compound; system; theory; remark; (-1/-2) charge transition level above the VBM of 4H-SiC [eV]; (-2/-3) charge transition level above the VBM of 4H-SiC [eV]
Si vacancy with N in place of C beside it near the interface of SiO2 on the polar faces of 4H-SiC; depth 3.2 Å in the 4H-SiC, SiO₂ on Si-face (0001), interface 1; HSE06 hybrid DFT; "one site in one model; this method missed its lab check"; 2.12; 2.77